Computed values

monoclinic HfO$_2$, complex formed by sulfur replacing oxygen and a vacancy on the oxygen sublattice, charge -1, spin 1/2, on the O site with 3 Hf at a mean 2.08 Å and the O site with 3 Hf at a mean 2.08 Å, about C1 symmetry, nucleus: Hf with 7 O at 2.05 to 2.24 Å, 3.38 Å from the atom with the most spin by HSE06 (remark: hardly checked against measurements for such a metal; this charge is never the stable one; the orbital term is left out, and may be large; the isotropic part lacks core polarization) → ¹⁷⁷Hf principal hyperfine coupling constant (smallest in magnitude) 13.9 MHz, ¹⁷⁷Hf A-tensor eigenvalue of intermediate magnitude 14.8 MHz, principal component of A(¹⁷⁷Hf) with the largest absolute value 15.8 MHz
HfZrO4 (Pc), Ag on Hf's site, polar orthorhombic phase, Hf and Zr in alternate (001) planes, charge 0, spin 1/2, about C1 symmetry, nucleus: Hf with 7 O at 2.09 to 2.25 Å, 3.79 Å from the atom with the most spin by HSE06 (remark: hardly checked against measurements for such a metal; the isotropic part lacks core polarization) → ¹⁷⁷Hf principal hyperfine coupling constant (smallest in magnitude) -6.55 MHz, ¹⁷⁷Hf A-tensor eigenvalue of intermediate magnitude -8.93 MHz, principal component of A(¹⁷⁷Hf) with the largest absolute value -9.35 MHz